{"compound": "free-standing (100) slab of polar orthorhombic (Pca21) Hf0.5Zr0.5O2 with 7 cation layers", "system": "P ∥ c, alternating Hf/Zr planes, unpassivated", "method": "one-shot HSE06 on r²SCAN+rVV10 orbitals and geometries", "remark": "this method missed its lab check; the k-mesh can miss a band edge", "ionization energy from the bulk VBM at the positive polar surface [eV]": 8.53, "ionisation energy from the bulk band edge (polarisation's negative face) [eV]": 8.77}